Computed values

r²SCAN+rVV10 run on clean Ru(0001) surface, reaction Ru(tmm)(CO)3 → C7H5O3Ru* + H* (by C-H scission; Ru(tmm)(CO)3 = tricarbonyl(trimethylenemethane)ruthenium) at a full inhibitor layer of butanoic acid (bound by nPrCOOH → C4H7O2* + ½ H2; 6.3 per nm²), less one molecule per cell,, surface cell area 1.57 nm² (remark: the inhibitors move aside, over an unknown barrier) finished: Bader charge of the reacting C atom at the transition state = -0.33 e, Bader charge of the reacting H atom at the transition state = -0.08 e